Computed values

formula; space group; case; functional; remark; result
Ge2 Ti1; I4/mmm, #139; using the MoGe2 cell parameters; DFT (PBEsol); -; lowest optical phonon frequency at Γ (imaginary shown as negative) 154.9 cm-1
Al3 Au2 Cu1; P-3m1, #164; -; DFT (PBEsol); -; lowest optical phonon frequency at Γ (imaginary shown as negative) 13.19 cm-1
NbF4; I4/mmm; -2% uniaxial strain along [100]; r2SCAN+rVV10; -; lowest optical phonon frequency at Γ (imaginary shown as negative) 78.73 cm-1
Cd1 Pb4 S1 Se4; I-4m2, #119; using the CdHg4SSe4 cell parameters; DFT (PBEsol); -; lowest optical phonon frequency at Γ (imaginary shown as negative) -87.07 cm-1
Mn2 Pd1 Sc3; P4/mmm, #123; -; SevenNet-0 (machine-learned potential); doubtful: it relaxed to a cell whose proportions differ from the given one's by over 8%; lowest optical phonon frequency at Γ (imaginary shown as negative) 50.17 cm-1
Pb1 Se2; I4/mcm, #140; at a pressure of 1 GPa; SOGGA; -; lowest optical phonon frequency at Γ (imaginary shown as negative) -52.64 cm-1
Sn1 V2; I4/mmm, #139; -2% (100) biaxial strain; DFT (r2SCAN); -; lowest optical phonon frequency at Γ (imaginary shown as negative) 188.9 cm-1
CaMg2As2O8; P-3; on the lattice of CaMg2P2O8; DFT (r2SCAN); -; "lowest optical phonon frequency at Γ (imaginary shown as negative) -81.87 cm-1; one-third of the trace of the high-frequency dielectric tensor 2.636; long-wavelength index of refraction (isotropic average) 1.623; linear birefringence (e-ray index minus o-ray index) 0.000"
Al1 Ba2 O6 Ru1; Fm-3m, #225; shear strain of +1.5% between the [110] and [001] directions; DFT (PBEsol); not the ground state; lowest optical phonon frequency at Γ (imaginary shown as negative) 133.8 cm-1
Bi1 Cu1 Sn1; F-43m, #216; -; optB88-vdW; -; lowest optical phonon frequency at Γ (imaginary shown as negative) 73.66 cm-1
As3 B7 P2 Sb2; R3m, #160; -; DFT (r2SCAN); -; lowest optical phonon frequency at Γ (imaginary shown as negative) 66.53 cm-1
Al2 Zr1; P6/mmm, #191; uniaxially strained by -1.5% along [1-100]; HSEsol; -; lowest optical phonon frequency at Γ (imaginary shown as negative) 149.0 cm-1